DFT results

According to r2SCAN meta-GGA, In4Al2AsSb5 in P3m1 (-1% biaxial strain in the (0001) plane) has a cell length a of 4.451 Å, a cell length c of 22.13 Å, a mass per unit volume of 5.236 g/cc, a ⟨dNN⟩ of 2.698 Å, a shortest As–neighbor distance in the first coordination shell of 2.640 Å and a distance from As to its farthest first-shell neighbor of 2.697 Å.
According to r2SCAN meta-GGA, NaLiRaSnSe4 in I-4 has a cell length a of 7.393 Å, a cell length c of 8.641 Å, a mass per unit volume of 4.856 g/cc, a ⟨dNN⟩ of 2.709 Å, a shortest Sn–neighbor distance in the first coordination shell of 2.536 Å and a distance from Sn to its farthest first-shell neighbor of 2.536 Å.
According to r2SCAN meta-GGA, Ge9C in R3m (+0.8% uniaxial strain along [0001]) has a cell length a of 3.879 Å, a cell length c of 47.94 Å, a mass per unit volume of 5.309 g/cc, a ⟨dNN⟩ of 2.317 Å, a shortest Ge–neighbor distance in the first coordination shell of 1.993 Å and a distance from Ge to its farthest first-shell neighbor of 2.471 Å.
According to r2SCAN meta-GGA, ScAlN2 in P3m1 has a cell length a of 3.323 Å, a cell length c of 5.184 Å, a mass per unit volume of 3.348 g/cc, a ⟨dNN⟩ of 1.939 Å, a shortest Al–neighbor distance in the first coordination shell of 1.874 Å and a distance from Al to its farthest first-shell neighbor of 1.982 Å.
According to r2SCAN meta-GGA, Ba2CN2Br2 in C2/m has a cell length a of 10.37 Å, a b lattice parameter of 4.682 Å, a cell length c of 7.784 Å, a mass per unit volume of 4.195 g/cc, a ⟨dNN⟩ of 2.265 Å and a conventional unit-cell parameter β of 96.33 °.
At the r2SCAN meta-GGA level, MgZn2O3 in I-4m2 (+1% biaxial strain in the (001) plane) shows a cell length a of 3.269 Å, a cell length c of 13.34 Å, a mass per unit volume of 4.730 g/cc, a ⟨dNN⟩ of 1.973 Å, a shortest O–neighbor distance in the first coordination shell of 1.965 Å and a distance from O to its farthest first-shell neighbor of 1.984 Å.
According to r2SCAN+D3(BJ), GaB3N2P2 in Imm2 has a cell length a of 3.004 Å, a b lattice parameter of 13.99 Å, a cell length c of 5.135 Å, a mass per unit volume of 2.956 g/cc and a ⟨dNN⟩ of 1.699 Å.
According to r2SCAN meta-GGA, CsPt2Se3 in R-3m has a cell length a of 7.444 Å, a cell length c of 21.66 Å, a mass per unit volume of 7.287 g/cc and a ⟨dNN⟩ of 2.655 Å.